| crystal | space group | method | C_abs/V of a small sphere in water (400–700 nm) [μm²/μm³] | C_abs/V of a small sphere in water (700–1350 nm) [μm²/μm³] |
|---|---|---|---|---|
| Ni2PtP | Cmcm | r2SCAN | 17 | 5.0 |
| BaAgAu3 | Cmcm | r2SCAN | 25 | 5.3 |
| Ag3Au4Sn2 | P-1 | r2SCAN | 15 | 2.7 |
| LaMg2Ga2 | I4/mmm | r2SCAN | 17 | 5.0 |
| MnFe | Pmmn | r2SCAN | 11 | 3.1 |
| In3Ga4Sn4 | Amm2 | r2SCAN | 3.8 | 0.97 |
| Sr2Zn2Si3 | Cmcm | r2SCAN | 11 | 5.6 |
| ZrNi4B4 | P42/nmc | r2SCAN | 18 | 5.8 |
| Mg3HfRh4 | R-3m | r2SCAN | 20 | 6.0 |
| CaMgAuGa | C2/m | r2SCAN | 20 | 4.7 |
| Hf2Pd2Cu2InAl | P-4m2 | r2SCAN | 17 | 5.1 |
| Ag5Au6In | Immm | r2SCAN | 31 | 1.0 |
| SrCaPd5As2 | P4/mmm | r2SCAN | 24 | 8.2 |
| SrMo2Si2C | P4/mmm | r2SCAN | 14 | 4.3 |
| ScPd2Au | P4/mmm | r2SCAN | 8.9 | 2.3 |
| TiCuSiP | P4/nmm | r2SCAN | 12 | 4.4 |
| Ca2Pd4Sb3 | Cmce | r2SCAN | 23 | 6.7 |
| Zr4NiGa | I422 | r2SCAN | 16 | 4.4 |
| ScPt5 | Cmmm | r2SCAN | 12 | 4.1 |
| Sr4Sb3 | I-43d | r2SCAN+rVV10 | 8.0 | 9.9 |
| Y6Al2ON | Fm-3m | r2SCAN | 17 | 2.9 |
| Zr3N | Cmme | r2SCAN | 17 | 4.7 |
| Li5SnAs3 | C2/c | r2SCAN | 11 | 6.4 |
| Ba3Ga2As4 | C2/m | r2SCAN+rVV10 | 8.4 | 1.5 |